Calculated properties

Compound	System	Method	Remark	Distance between the attacked and leaving S atoms [Å]	Distance of the molecule's fluorine atom from the attacked sulfur atom [Å]	Separation of the migrating hydrogen from the molecule-derived fluorine [Å]	Distance of the transferred hydrogen atom from the leaving sulfur atom [Å]
GeS2 (amorphous)	reaction S-S + HF → S-F + H-S of one molecule with one S-S bond, at one 2.06 Å bond picked for a low transition state, with the attacked S bonded to 2 S, and the leaving S to 1 S and 1 Ge at an angle of 96° to the bond, with the molecule beside it, before it reacts	r2SCAN+rVV10	a learned potential made the glass	2.07	3.31	0.94	2.41